Ta3Se4 (P6_3/m, no. 176), (11-20)-oriented surface, 10.0 Å film
functional: SCAN+rVV10
remark: doubtful: it includes the strain energy of another functional's geometry
specific surface energy: 1.58 J m-2

Cu2Rh3Y (P6/mmm, no. 191), neutral O in an interstitial position (O_i), 36-atom cell
functional: GGA-PBEsol
mean density of states in a window of roughly ±0.4 eV centred on EF: 0.919 states/eV per atom

WSi2C3 (Imm2), (100) surface, 7.6 Å film
functional: optB88-vdW
work function: 4.99 eV

Sc2Cu4Ga3Al (P-4m2), Fe substituting for Al, 1 in 4
functional: MACE-MPA-0 (machine-learned potential)
substitutional energy: 1.32 eV

SnTi2ZrSe8, neutral missing Se atom (v_Se) (next to 1 Sn and 2 Ti) in a sheet, 24-atom cell
functional: HSEsol
remark: doubtful
VBM depth below vacuum: 6.07 eV

TaLi7O6 (R3, no. 146)
functional: HSE
unit-cell edge length a: 5.512 Å
c-axis lattice parameter: 14.57 Å

ZnCd3SeTe3 (Pmm2, no. 25), Cd-site Sb (Sb_Cd) (next to 1 Se and 3 Te), 1 in 12
functional: r²SCAN
total spin magnetic moment of the cell: 1 μB
maximum site-projected spin moment: 0.331 μB

Ga2In4AsSb5 (P3m1, no. 156), neutral Sb-on-In antisite (Sb_In) (site 1 of 4), 36-atom cell
functional: GGA-PBEsol
remark: doubtful
total spin magnetic moment of the cell: 0.443 μB
maximum site-projected spin moment: 0.070 μB

Zr4Ta2Si5 (C2/m)
functional: DFT-LDA
mean density of states in a window of roughly ±0.4 eV centred on EF: 0.469 states/eV per atom

Mg2La4Ir5RhGa8 (I-42m)
functional: r²SCAN
ΔEf: -0.73 eV/atom

Mg3MoN3 (Cmcm)
functional: r²SCAN
mean density of states in a window of roughly ±0.4 eV centred on EF: 0.124 states/eV per atom

Hf3GeO8 (P2/m, no. 10), neutral O interstitial (O_i), 24-atom cell, from the pure elements
functional: GGA-PBEsol
ΔEf: 1.12 eV